Calculated properties

## gas-phase reaction Si(nPr)Cl3 → Si(nPr)Cl2 + Cl
PBE0-D3(BJ) results
bond dissociation enthalpy at 298 K: 456.1 kJ/mol
entropy change of the reaction at 298 K and 1 bar: 142 J/(mol K)

## otherwise H-terminated Si(001)-2×1, band of the antisymmetric Ge-Si stretch of Si bonded to two Cl and two Ge (one mode per cell) at the reacting site after the step SiCl2(g) → SiCl2* (at the two atoms of one dimer (bare Ge and bare Ge)), A$_{cell}$ = 2.4 nm²
r²SCAN+rVV10 results
remark: not checked against measurements; this method's intensities are noisy on Si and Ge, and weak ones by twofold or more; the product may have lower forms
infrared intensity per cell for polarization perpendicular to the surface: 0.0 km/mol

## (Zn, Hf) co-doped layered hexagonal AlN with 25% Zn and 25% Hf on the cation sites, layers held flat, zero pressure, one Al$_{24}$Zn$_{12}$Hf$_{12}$N$_{48}$ SQS
r²SCAN+rVV10 results
remark: not checked against measurements
a-axis lattice constant: 3.446 Å
cell parameter c: 4.388 Å

## single Co atom on freestanding 1H-MoSe$_2$ monolayer with one Se vacancy in the top Se layer, adatom site after deposition from below
r²SCAN+rVV10 results
Bader charge on the Co atom: 0.54 e
Hirshfeld spin population of Co, N↑ − N↓: 1.80 μ_B
spin moment of the whole cell (N↑ − N↓): 1 μ_B
nearest-neighbour Co–Se distance: 2.29 Å
nearest-neighbour Co–Mo distance: 2.67 Å